First-principles data

When CoGa₈Rh₂ [C2/m] is calculated with r²SCAN, the interband ε2 (0.5 eV) is 50, the interband ε2 (0.75 eV) is 38, the interband ε2 (1 eV) is 28, the interband ε2 (1.25 eV) is 20, the interband ε2 (1.5 eV) is 16 and the interband ε2 (2 eV) is 19. We ran r²SCAN on ErReB4 [Pbam] and found that its interband ε2 (0.5 eV) is 55, its interband ε2 (0.75 eV) is 20, its interband ε2 (1 eV) is 11, its interband ε2 (1.25 eV) is 16, its interband ε2 (1.5 eV) is 17 and its interband ε2 (2 eV) is 15. When NiAs-type CoSe [P63/mmc] is calculated with r²SCAN, the interband ε2 (3 eV) is 5.0 and the interband ε2 (5 eV) is 5.8. We ran r²SCAN on CoGa₂Ir [Fm3̄m] and found that its interband ε2 (0.5 eV) is 28, its interband ε2 (0.75 eV) is 18, its interband ε2 (1 eV) is 18, its interband ε2 (1.25 eV) is 20, its interband ε2 (1.5 eV) is 25 and its interband ε2 (2 eV) is 23. When AuCaLaSi₃ [Fmmm] is calculated with r²SCAN, the interband ε2 (0.5 eV) is 30, the interband ε2 (0.75 eV) is 18, the interband ε2 (1 eV) is 15, the interband ε2 (1.25 eV) is 12, the interband ε2 (1.5 eV) is 16 and the interband ε2 (2 eV) is 15. When BaBi₃ [C2/m] is calculated with r2SCAN+rVV10, the interband ε2 (0.5 eV) is 15, the interband ε2 (0.75 eV) is 12, the interband ε2 (1 eV) is 13, the interband ε2 (1.25 eV) is 15, the interband ε2 (1.5 eV) is 21 and the interband ε2 (2 eV) is 27. We ran r2SCAN+rVV10 on Ba2PdAl [R3m] and found that its interband ε2 (0.5 eV) is 37, its interband ε2 (0.75 eV) is 28, its interband ε2 (1 eV) is 31, its interband ε2 (1.25 eV) is 31, its interband ε2 (1.5 eV) is 18 and its interband ε2 (2 eV) is 7.9. We ran r2SCAN+rVV10 on InSe₄Ta [C2/m] and found that its interband ε2 (3 eV) is 4.9 and its interband ε2 (5 eV) is 8.0. When GaPd₈Ta₂ [Immm] is calculated with r²SCAN, the interband ε2 (0.5 eV) is 33, the interband ε2 (0.75 eV) is 26, the interband ε2 (1 eV) is 27, the interband ε2 (1.25 eV) is 29, the interband ε2 (1.5 eV) is 25 and the interband ε2 (2 eV) is 30. We ran r²SCAN on Ca2Pd3CuGe4 [P-4m2] and found that its interband ε2 (3 eV) is 4.1 and its interband ε2 (5 eV) is 6.8. When AlGe₂Ta₅ [I4/mcm] is calculated with r²SCAN, the interband ε2 (3 eV) is 15 and the interband ε2 (5 eV) is 12. When BBe₃Co₄ [P4/mmm] is calculated with r²SCAN, the interband ε2 (0.5 eV) is 64, the interband ε2 (0.75 eV) is 30, the interband ε2 (1 eV) is 15, the interband ε2 (1.25 eV) is 12, the interband ε2 (1.5 eV) is 12 and the interband ε2 (2 eV) is 17. We ran r²SCAN on NiPt₃Si₄Sr₂ [P4̄m2] and found that its interband ε2 (3 eV) is 8.2 and its interband ε2 (5 eV) is 5.7. When ClLa₄P₂Se [P2/m] is calculated with r2SCAN+rVV10, the interband ε2 (0.5 eV) is 25, the interband ε2 (0.75 eV) is 25, the interband ε2 (1 eV) is 10, the interband ε2 (1.25 eV) is 4.2, the interband ε2 (1.5 eV) is 2.3 and the interband ε2 (2 eV) is 1.3. When Mo₃Nb₃SiSn [R3] is calculated with r²SCAN, the interband ε2 (0.5 eV) is 66, the interband ε2 (0.75 eV) is 61, the interband ε2 (1 eV) is 62, the interband ε2 (1.25 eV) is 49, the interband ε2 (1.5 eV) is 35 and the interband ε2 (2 eV) is 34. We ran r²SCAN on Au₆BaSr₂ [P6/mmm] and found that its interband ε2 (0.5 eV) is 36, its interband ε2 (0.75 eV) is 14, its interband ε2 (1 eV) is 5.6, its interband ε2 (1.25 eV) is 4.6, its interband ε2 (1.5 eV) is 8.6 and its interband ε2 (2 eV) is 12. We ran r2SCAN+rVV10 on AsAuTe₄ [C2/m] and found that its interband ε2 (3 eV) is 6.0 and its interband ε2 (5 eV) is 2.3. When ordered Hf₀.₅Zr₁.₅Cu [P4/mmm] is calculated with r²SCAN, the interband ε2 (3 eV) is 12 and the interband ε2 (5 eV) is 9.5. We ran r²SCAN on Pd2AuGa8 [C2/m] and found that its interband ε2 (3 eV) is 16 and its interband ε2 (5 eV) is 6.0. We ran r²SCAN on Y2Cu3Zn5 [P-4m2] and found that its interband ε2 (0.5 eV) is 117, its interband ε2 (0.75 eV) is 68, its interband ε2 (1 eV) is 34, its interband ε2 (1.25 eV) is 20, its interband ε2 (1.5 eV) is 13 and its interband ε2 (2 eV) is 7.4. We ran r²SCAN on AlB₄Cr [Immm] and found that its interband ε2 (3 eV) is 12 and its interband ε2 (5 eV) is 12. When S₂Sc₄Zn [Cmcm] is calculated with r²SCAN, the interband ε2 (3 eV) is 7.1 and the interband ε2 (5 eV) is 6.5. When CuNi₄Y [P6̄m2] is calculated with r²SCAN, the interband ε2 (3 eV) is 11 and the interband ε2 (5 eV) is 5.8. We ran r²SCAN on Ir₂TaW [Pmma] and found that its interband ε2 (3 eV) is 26 and its interband ε2 (5 eV) is 15. We ran r²SCAN on GeNi₂Sr₂ [C2/c] and found that its interband ε2 (3 eV) is 8.7 and its interband ε2 (5 eV) is 5.6. We ran r²SCAN on Cu₂Zr₃ [I4/mmm] and found that its interband ε2 (3 eV) is 16 and its interband ε2 (5 eV) is 9.4. We ran r²SCAN on Ni₈P₂S [C2/m] and found that its interband ε2 (0.5 eV) is 63, its interband ε2 (0.75 eV) is 50, its interband ε2 (1 eV) is 43, its interband ε2 (1.25 eV) is 34, its interband ε2 (1.5 eV) is 27 and its interband ε2 (2 eV) is 19. When Cu₄NiPd₃ [P4/mmm] is calculated with r²SCAN, the interband ε2 (0.5 eV) is 42, the interband ε2 (0.75 eV) is 35, the interband ε2 (1 eV) is 38, the interband ε2 (1.25 eV) is 32, the interband ε2 (1.5 eV) is 29 and the interband ε2 (2 eV) is 18. When Ir2CrGa [P4/mmm] is calculated with r²SCAN, the interband ε2 (0.5 eV) is 42, the interband ε2 (0.75 eV) is 47, the interband ε2 (1 eV) is 38, the interband ε2 (1.25 eV) is 43, the interband ε2 (1.5 eV) is 40 and the interband ε2 (2 eV) is 23. We ran r2SCAN+U on FeO₆RhSr₂ [Fm3̄m] and found that its interband ε2 (0.5 eV) is 1.8, its interband ε2 (0.75 eV) is 0.45, its interband ε2 (1 eV) is 0.78, its interband ε2 (1.25 eV) is 1.8, its interband ε2 (1.5 eV) is 5.9 and its interband ε2 (2 eV) is 3.7. When As₃La₄O₄ [Amm2] is calculated with r²SCAN, the interband ε2 (0.5 eV) is 0.07, the interband ε2 (0.75 eV) is 0.27, the interband ε2 (1 eV) is 0.42, the interband ε2 (1.25 eV) is 6.2, the interband ε2 (1.5 eV) is 3.9 and the interband ε2 (2 eV) is 4.1. When In₃Pt₄Sr₂Zn [P4̄m2] is calculated with r²SCAN, the interband ε2 (3 eV) is 8.0 and the interband ε2 (5 eV) is 4.5.